DFT-PBEsol gives rhombohedral AlInO$_{3}$ (R3c, rhombohedral) ((10$\bar{1}$0) plane strained biaxially by -3%) a strain-induced change in total energy of 19.17 meV per atom and a half-trace of the in-plane stress tensor (compression negative) of -10.29 GPa.
PET-OMat-S (machine-learned potential) gives trigonal PdCsO$_{6}$Br (P312, trigonal) ((11$\bar{2}$0) plane strained biaxially by +0.75%) a strain-induced change in total energy of 0.580 meV per atom and a half-trace of the in-plane stress tensor (compression negative) of 0.710 GPa.
DFT-r2SCAN gives Th4N2Bi2SO (C222) (+1% biaxial strain in the (100) plane) a strain-induced change in total energy of 2.187 meV per atom and a half-trace of the in-plane stress tensor (compression negative) of 1.592 GPa.
PET-OMAD-S (machine-learned potential) predicts that monoclinic ZnMg$_{3}$Cd$_{4}$S$_{2}$Te$_{6}$ (Cm, monoclinic) (under +3% shear between [010] and [100]) has a strain-induced change in total energy of 1.045 meV per atom and a τ$_{shear}$ of 0.355 GPa.